Simulation summary

* SiH* → H* + Si* on O-precovered Mo(110) (10.7 O/nm²), 1.12 nm² surface supercell: rev-vdW-DF2 (remark: this method missed its lab check on clean surfaces' barriers; the layer rearranges into a lower form than its reference; the layer has a lower arrangement that the search missed; the barrier may be far too high, as the path may not begin at the reactant's lowest pose; the layer rearranges into a higher form than its reference, and a lower one may exist; the saddle is mainly another motion than the bond's breaking) reverse activation barrier from the separately adsorbed products 0.44 eV
* the reaction NH3* → NH2* + H* on Ru(0001) precovered with 5.9 NH per nm², 1.02 nm² cell: optB88-vdW//rev-vdW-DF2 (remark: the same calculation in rev-vdW-DF2 missed its lab check on clean surfaces' barriers; the layer rearranges into a lower form than its reference) reverse activation barrier from the separately adsorbed products 1.32 eV